Simulation summary

Q: What does r²SCAN give for CaLaNS (R3m) (at 600 K)?
A: The κL is 2.5 W m-1 K-1, the lattice thermal conductivity without isotope scattering is 2.5 W m-1 K-1, the κL at 100 nm grain size is 2.0 W m-1 K-1, the lattice heat diffusivity is 1.3 mm²/s, the volumetric specific heat at constant volume is 1.94 MJ/(m³ K) and the anharmonic phonon line width in % of frequency (heat-capacity-weighted average) is 5.1.